DFT results

Calculations on Ni$_5$Li (space group R32, #155) (spins ferromagnetic) with DFT (r2SCAN) (remark: doubtful: it includes the strain energy of another functional's geometry) yield a ΔE$_f$ of 0.06 eV atom⁻¹.
Calculations on Sn$_2$LaKO$_6$ (space group P4/mmm, #123) with DFT (PBEsol) yield a ΔE$_f$ of -2.24 eV atom⁻¹.
Calculations on VTaSi$_2$As$_2$ (space group P4mm, #99) with DFT (PBEsol) yield a ΔE$_f$ of -0.55 eV atom⁻¹.
With DFT (r2SCAN), we obtain for CdYbLi (space group P$\bar{6}$m2, #187) a ΔE$_f$ of -0.24 eV atom⁻¹.
Calculations on In$_3$Cs$_3$As$_2$ (space group R$\bar{3}$m, #166) with PET-MAD-S 1.6 (machine-learned potential) yield a ΔE$_f$ of -0.26 eV atom⁻¹.
With DFT (r2SCAN), we obtain for HgMgPb$_2$Te$_4$ (space group Cmmm, #65) a ΔE$_f$ of -0.45 eV atom⁻¹.
Calculations on VCu3 (space group Pm-3m) with RPA@PBEsol (remark: doubtful: it includes the strain energy of another functional's geometry) yield a ΔE$_f$ of 0.24 eV atom⁻¹.
With SevenNet-l3i5 (machine-learned potential), we obtain for BiSc$_7$O$_4$S$_8$ (space group I4mm, #107) a ΔE$_f$ of -2.11 eV atom⁻¹.